First-principles data

Formula; System; Functional; Remark; Result
the gas-phase protolysis Ir(EtCp)(cod) + CH3OH → Ir(CH3O)(cod) + EtCpH; EtCpH: 1-ethylcyclopentadiene, cod: 1,5-cyclooctadiene; transition-state theory with Eckart tunneling on PW6B95-D3(BJ)//ωB97X-D3(BJ); "the same calculation in ωB97M-V missed its lab check on rates; in ωB97M-V at 300 °C it's limited by the products' separation, so only an upper bound; part of the path wasn't followed, so the barrier may be higher"; "log10 rate constant (cm3 molecule-1 s-1, 100 °C, high-P limit) -34.3; log10 rate constant (cm3 molecule-1 s-1, 200 °C, high-P limit) -28.6; log10 rate constant (cm3 molecule-1 s-1, 300 °C, high-P limit) -25.5; log10 rate constant (cm3 molecule-1 s-1, 400 °C, high-P limit) -23.8"
gas-phase ligand exchange between SiF4 and AlH(CH3)2 to form SiHF3 and Al(CH3)2F; -; transition-state theory with Eckart tunneling on ωB97M-V//ωB97X-D3(BJ); "not checked against measurements; overstated, as the saddle lies below the reactants"; "log10 rate constant (cm3 molecule-1 s-1, 100 °C, high-P limit) -12.3; log10 rate constant (cm3 molecule-1 s-1, 200 °C, high-P limit) -12.8; log10 rate constant (cm3 molecule-1 s-1, 300 °C, high-P limit) -13.1; log10 rate constant (cm3 molecule-1 s-1, 400 °C, high-P limit) -13.2"
the gas-phase abstraction IrCl3 + SiH3 → IrCl2 + SiH3Cl; -; transition-state theory with Eckart tunneling on PBE0-D3(BJ)//ωB97X-D3(BJ); "not checked against measurements; in ωB97M-V at 300 °C it's limited by collisions, so only an upper bound; overstated, as the saddle lies below the reactants; strong spin-orbit coupling is left out"; "log10 rate constant (cm3 molecule-1 s-1, 100 °C, high-P limit) -9.4; log10 rate constant (cm3 molecule-1 s-1, 200 °C, high-P limit) -9.3; log10 rate constant (cm3 molecule-1 s-1, 300 °C, high-P limit) -9.3; log10 rate constant (cm3 molecule-1 s-1, 400 °C, high-P limit) -9.3"
reaction of SiH3N(CH3)2 with SiHCl3 to form CH3N(CH3)SiH2SiCl3 and H2 in the gas phase; -; transition-state theory with Eckart tunneling on PW6B95-D3(BJ)//ωB97X-D3(BJ); not checked against measurements; "log10 rate constant (cm3 molecule-1 s-1, 100 °C, high-P limit) -43.2; log10 rate constant (cm3 molecule-1 s-1, 200 °C, high-P limit) -37.4; log10 rate constant (cm3 molecule-1 s-1, 300 °C, high-P limit) -33.6; log10 rate constant (cm3 molecule-1 s-1, 400 °C, high-P limit) -30.9"
the gas-phase reaction Al(CH3CH(CH3)O)(CH3)2 + Si(NH2)4 → Al(NHSi(NH2)3)(CH3)2 + CH3CH(CH3)OH; "second reactant: a molecular model of an amino group; surface modeled: silicon nitride"; transition-state theory with Eckart tunneling on PW6B95-D3(BJ)//ωB97X-D3(BJ); "not checked against measurements; overstated, as the saddle lies below the reactants"; "log10 rate constant (cm3 molecule-1 s-1, 100 °C, high-P limit) -12.7; log10 rate constant (cm3 molecule-1 s-1, 200 °C, high-P limit) -13.4; log10 rate constant (cm3 molecule-1 s-1, 300 °C, high-P limit) -13.9; log10 rate constant (cm3 molecule-1 s-1, 400 °C, high-P limit) -14.2"
gas-phase reaction Hf(CH3O)(MeCp)2(CH3) + Si(NH2)4 → Hf(NHSi(NH2)3)(CH3O)(MeCp)2 + CH4; "second reactant: a molecular model of an amino group; surface modeled: silicon nitride"; transition-state theory with Eckart tunneling on r2SCAN-D4//ωB97X-D3(BJ); not checked against measurements; "log10 rate constant (cm3 molecule-1 s-1, 100 °C, high-P limit) -25.7; log10 rate constant (cm3 molecule-1 s-1, 200 °C, high-P limit) -23.9; log10 rate constant (cm3 molecule-1 s-1, 300 °C, high-P limit) -22.6; log10 rate constant (cm3 molecule-1 s-1, 400 °C, high-P limit) -21.6"
gas-phase ligand exchange between GeH4 and SiH3N(CH3)2 to form GeH3N(CH3)2 and SiH4; -; transition-state theory with Eckart tunneling on ωB97M-V//ωB97X-D3(BJ); not checked against measurements; "log10 rate constant (cm3 molecule-1 s-1, 100 °C, high-P limit) -34.4; log10 rate constant (cm3 molecule-1 s-1, 200 °C, high-P limit) -30.0; log10 rate constant (cm3 molecule-1 s-1, 300 °C, high-P limit) -27.2; log10 rate constant (cm3 molecule-1 s-1, 400 °C, high-P limit) -25.1"
gas-phase ligand exchange between GeH4 and AlCl3 to form GeH3Cl and AlHCl2; -; transition-state theory with Eckart tunneling on PW6B95-D3(BJ)//ωB97X-D3(BJ); not checked against measurements; "log10 rate constant (cm3 molecule-1 s-1, 100 °C, high-P limit) -23.0; log10 rate constant (cm3 molecule-1 s-1, 200 °C, high-P limit) -20.8; log10 rate constant (cm3 molecule-1 s-1, 300 °C, high-P limit) -19.3; log10 rate constant (cm3 molecule-1 s-1, 400 °C, high-P limit) -18.3"
gas-phase ligand exchange between Ti(CH3)Cl3 and AlH3 to form TiHCl3 and AlH2(CH3); -; transition-state theory with Eckart tunneling on PBE0-D3(BJ)//ωB97X-D3(BJ); "not checked against measurements; a lower saddle may exist; overstated, as the saddle lies below the reactants"; "log10 rate constant (cm3 molecule-1 s-1, 100 °C, high-P limit) -13.2; log10 rate constant (cm3 molecule-1 s-1, 200 °C, high-P limit) -13.3; log10 rate constant (cm3 molecule-1 s-1, 300 °C, high-P limit) -13.3; log10 rate constant (cm3 molecule-1 s-1, 400 °C, high-P limit) -13.3"
gas-phase formation of Ir(NH2NH)F5 and HF from IrF6 and N2H4 by protonolysis; -; transition-state theory with Eckart tunneling on PBE0-D3(BJ)//ωB97X-D3(BJ); "the same calculation in ωB97M-V missed its lab check on rates; in ωB97M-V at 300 °C it's limited by collisions, so only an upper bound; spin-contaminated; one step's saddle wasn't found in DFT; needs a change of spin, so may be far slower; overstated, as the saddle lies below the reactants; strong spin-orbit coupling is left out"; "log10 k∞ (cm³ molec⁻¹ s⁻¹, doublet PES, T = 100 °C) -9.4; log10 k∞ (cm³ molec⁻¹ s⁻¹, doublet PES, T = 200 °C) -9.3; log10 k∞ (cm³ molec⁻¹ s⁻¹, doublet PES, T = 300 °C) -9.3; log10 k∞ (cm³ molec⁻¹ s⁻¹, doublet PES, T = 400 °C) -9.3"
gas-phase reaction Ru(C2H5)Cp(CO) + Si(CH3)(OSiH3)3 → Ru(Si(OSiH3)3)(C2H5)(CH3)Cp(CO); "second reactant: a molecular model of a methyl; surface modeled: a low-k organosilicate"; transition-state theory with Eckart tunneling on PW6B95-D3(BJ)//ωB97X-D3(BJ); "not checked against measurements; another of the model's groups binds in the highest saddle, which may lie too low; part of the path wasn't followed, so the barrier may be higher"; "log10 rate constant (cm3 molecule-1 s-1, 100 °C, high-P limit) -26.7; log10 rate constant (cm3 molecule-1 s-1, 200 °C, high-P limit) -24.7; log10 rate constant (cm3 molecule-1 s-1, 300 °C, high-P limit) -23.4; log10 rate constant (cm3 molecule-1 s-1, 400 °C, high-P limit) -22.4"
gas-phase reaction HF + Si(NH2)(OSiH3)3 → NH3 + SiF(OSiH3)3; "second reactant: a molecular model of an amino group on oxide; surface modeled: silicon oxynitride"; transition-state theory with Eckart tunneling on ωB97M-V//ωB97X-D3(BJ); "not checked against measurements; overstated, as the saddle lies below the reactants"; "log10 rate constant (cm3 molecule-1 s-1, 100 °C, high-P limit) -16.3; log10 rate constant (cm3 molecule-1 s-1, 200 °C, high-P limit) -16.0; log10 rate constant (cm3 molecule-1 s-1, 300 °C, high-P limit) -15.7; log10 rate constant (cm3 molecule-1 s-1, 400 °C, high-P limit) -15.5"
gas-phase ligand exchange between Ni(CH2CHCH2)2 and Si2H6 to form NiH(CH2CHCH2) and CH2CHCH2SiH2SiH3; -; transition-state theory with Eckart tunneling on PBE0-D3(BJ)//ωB97X-D3(BJ); not checked against measurements; "log10 rate constant (cm3 molecule-1 s-1, 100 °C, high-P limit) -26.8; log10 rate constant (cm3 molecule-1 s-1, 200 °C, high-P limit) -22.6; log10 rate constant (cm3 molecule-1 s-1, 300 °C, high-P limit) -20.3; log10 rate constant (cm3 molecule-1 s-1, 400 °C, high-P limit) -19.2"
Cl + Ga(CH3)3 → HCl + Ga(CH2)(CH3)2 (abstraction, gas phase); -; transition-state theory with Eckart tunneling on PW6B95-D3(BJ)//ωB97X-D3(BJ); "overstated, as the saddle lies below the reactants; the pair may be trapped as a complex"; "log10 rate constant (cm3 molecule-1 s-1, 100 °C, high-P limit) -9.4; log10 rate constant (cm3 molecule-1 s-1, 200 °C, high-P limit) -9.4; log10 rate constant (cm3 molecule-1 s-1, 300 °C, high-P limit) -9.6; log10 rate constant (cm3 molecule-1 s-1, 400 °C, high-P limit) -9.7"
gas-phase reaction CH3CH2OH + SiH(NH2)3 → H2 + Si(NH2)3(OCH2CH3); "second reactant: a molecular model of a hydride on nitride; surface modeled: silicon nitride"; transition-state theory with Eckart tunneling on PBE0-D3(BJ)//ωB97X-D3(BJ); not checked against measurements; "log10 rate constant (cm3 molecule-1 s-1, 100 °C, high-P limit) -28.8; log10 rate constant (cm3 molecule-1 s-1, 200 °C, high-P limit) -26.0; log10 rate constant (cm3 molecule-1 s-1, 300 °C, high-P limit) -24.2; log10 rate constant (cm3 molecule-1 s-1, 400 °C, high-P limit) -22.8"
the gas-phase reaction WF6 + SiCl(OSiH3)3 → WClF5 + SiF(OSiH3)3; "second reactant: a molecular model of a chloride; surface modeled: silica"; transition-state theory with Eckart tunneling on PBE0-D3(BJ)//ωB97X-D3(BJ); not checked against measurements; "log10 rate constant (cm3 molecule-1 s-1, 100 °C, high-P limit) -34.3; log10 rate constant (cm3 molecule-1 s-1, 200 °C, high-P limit) -30.6; log10 rate constant (cm3 molecule-1 s-1, 300 °C, high-P limit) -28.1; log10 rate constant (cm3 molecule-1 s-1, 400 °C, high-P limit) -26.3"